{"formula": "gaseous SnCl3(OiPr)", "xc": "PBE0-D3(BJ)", "Sn-Cl bond length (central atom to ligand) [angstrom]": 2.299, "Sn-O bond length (central atom to ligand) [angstrom]": 1.930, "IAO net atomic charge on the central tin atom [e]": 1.44, "central-atom Sn charge from Bader charge analysis [e]": 2.17}
{"formula": "gaseous SnCl2(OtBu)⁻", "case": "singlet, anion of: (tert-butoxo)dichlorotin", "xc": "ωB97X-D3(BJ)", "Sn(center)–Cl(ligand) distance [angstrom]": 2.488, "Sn–O distance [angstrom]": 2.015, "Cl–Sn–Cl interatomic angle [degrees]": 95, "Cl–Sn–O valence angle [degrees]": 99}